First-principles data

We ran BEEF-vdW on a neutral Si-on-Ge antisite (site 1 of 2) in GeSi3C3Sn (P3m1) (48-atom cell, from the pure elements) (remark: doubtful: it includes the strain energy of another functional's geometry) and found that its formation energy is -0.46 eV. We ran PET-MAD-S 1.6 (machine-learned potential) on neutral lithium in an interstitial position in Ga3Al2N2P3 (I-4m2, no. 119) (50-atom supercell, referenced to the pure elements) and found that its formation energy is -0.56 eV. When a neutral Zn interstitial in Ca5MgZn2 (Fmmm) (32-atom cell, from the pure elements) is calculated with LDA (remark: doubtful: it includes the strain energy of another functional's geometry), the formation energy is -0.11 eV. We ran PBEsol on neutral copper on the zirconium site (site 2 of 2) in ZrCuGa (Imm2, no. 44) (24-atom supercell, referenced to the pure elements) and found that its formation energy is 2.19 eV. When neutral interstitial sulfur in ordered Hg0.25Zn0.75S (Pm, no. 6) (32-atom supercell, referenced to the pure elements) is calculated with HSE06, the formation energy is 1.94 eV. We ran r2SCAN on neutral phosphorus on the tin site (3-fold site) in Sn3P4 (R-3m, no. 166) (28-atom supercell, Sn-rich conditions) and found that its formation energy is 0.72 eV. We ran r²SCAN+rVV10 on a neutral Se vacancy (site 3 of 4) in Ta2WSe4Te2 (P3m1) (36-atom cell, from the pure elements) (remark: doubtful: the cells may differ in a second way, such as a distortion that only some of them made, so their differences needn't come from the stated change) and found that its formation energy is 2.48 eV. When a neutral Zn vacancy in MgZnO2 (P63mc) (32-atom cell, from the pure elements) is calculated with r²SCAN+D3(BJ), the formation energy is 6.42 eV. We ran HSE06 on a neutral oxygen vacancy (site 1 of 4) in AsNbO4 (Pc, no. 7) (24-atom supercell, referenced to the pure elements) and found that its formation energy is 4.00 eV. When neutral gallium on the aluminum site (next to 2 As and 2 P) in Ga2Al2P3As (Pm, no. 6) (32-atom supercell, referenced to the pure elements) is calculated with PBEsol, the formation energy is 0.29 eV. We ran rev-vdW-DF2 on a neutral silicon vacancy (site 2 of 2) in Sn3Ge9Si2 (P1, no. 1) (28-atom supercell, referenced to the pure elements) (remark: doubtful: it includes the strain energy of another functional's geometry) and found that its formation energy is 0.88 eV. When a neutral phosphorus vacancy (site 3 of 8) in In3GaAl4P8 (Pm, no. 6) (32-atom supercell, referenced to the pure elements) is calculated with SOGGA11 (remark: doubtful: it includes the strain energy of another functional's geometry), the formation energy is 2.72 eV. We ran PBEsol on a neutral Ga-on-Sc antisite (next to 3 C) in Sc4Ga2CN (P-3m1) (32-atom cell, from the pure elements) and found that its formation energy is 1.66 eV. When a neutral N vacancy (site 1 of 5) in Ta3W2N5 (Amm2) (50-atom cell, from the pure elements) is calculated with SOGGA (remark: doubtful: it includes the strain energy of another functional's geometry), the formation energy is 2.62 eV. When a neutral chromium vacancy (site 3 of 3) in pseudo-hollandite TlCr5S8 (28-atom supercell, referenced to the pure elements) is calculated with SCAN+rVV10 (remark: not the ground state; doubtful: it includes the strain energy of another functional's geometry), the formation energy is 4.43 eV. When a neutral hafnium vacancy (site 1 of 7) in Hf7TaC6N2 (Cm, no. 8) (48-atom supercell, referenced to the pure elements) is calculated with r²SCAN+SOC (remark: doubtful: it includes the strain energy of another functional's geometry), the formation energy is 5.76 eV. We ran BEEF-vdW on a neutral cobalt vacancy (next to 8 Co and 4 Pd) in Co3Pd (P4/mmm, no. 123) (32-atom supercell, Co-rich conditions) (remark: doubtful: it includes the strain energy of another functional's geometry) and found that its formation energy is 1.28 eV. We ran PBEsol on a neutral Te interstitial in CdHgZn2Te4 (Amm2) (32-atom cell, from the pure elements) and found that its formation energy is 1.96 eV. When a neutral tellurium vacancy in WSeTe (Pmmn, no. 59) (24-atom supercell, referenced to the pure elements) is calculated with MACE-MPA-0 (machine-learned potential) (remark: doubtful: it includes the strain energy of another functional's geometry), the formation energy is 1.95 eV. When a neutral O interstitial in UWB4 (Cmmm) (24-atom cell, from the pure elements) is calculated with LDA (remark: doubtful: it includes the strain energy of another functional's geometry), the formation energy is -0.76 eV. We ran r2SCAN on neutral hafnium on the zirconium site in Hf2ZrTiN2 (Amm2, no. 38) (24-atom supercell, referenced to the pure elements) and found that its formation energy is 0.03 eV. We ran HSE06+D3(BJ) on a neutral selenium vacancy (site 2 of 4) in TiPt3Se8 (P-3m1, no. 164) (36-atom supercell, referenced to the pure elements) (remark: doubtful: it includes the strain energy of another functional's geometry) and found that its formation energy is 2.42 eV. When a neutral La-on-Zn antisite in CaLa2Zn (Immm) (36-atom cell, from the pure elements) is calculated with r2SCAN, the formation energy is 1.22 eV. We ran PBEsol on neutral phosphorus on the nitrogen site (site 2 of 2) in In6N2PAs3 (P1, no. 1) (24-atom supercell, referenced to the pure elements) and found that its formation energy is -1.12 eV.